| crystal | space group | method | result |
|---|---|---|---|
| La2O2Se | P63/mmc | r²SCAN | average phonon frequency of the La atoms 135 cm-1; average phonon frequency of the O atoms 337 cm-1; average phonon frequency of the Se atoms 132 cm-1 |
| DyNbO4 | C2/c | r²SCAN | average phonon frequency of the Dy atoms 137 cm-1; average phonon frequency of the Nb atoms 266 cm-1; average phonon frequency of the O atoms 444 cm-1 |
| BiAlS3 | P21/c | r2SCAN+rVV10 | average phonon frequency of the Bi atoms 77 cm-1; average phonon frequency of the Al atoms 294 cm-1; average phonon frequency of the S atoms 242 cm-1 |
| UCl3·6H2O | P2/c | r2SCAN+rVV10 | average phonon frequency of the U atoms 89 cm-1; average phonon frequency of the O atoms 386 cm-1; average phonon frequency of the H atoms 1629 cm-1; average phonon frequency of the Cl atoms 136 cm-1 |